According to DFT-LDA, monoclinic GeSiN₂O (Cm) (-0.5% axial strain in the [100] direction) has an electron band mass of 0.59 m_0.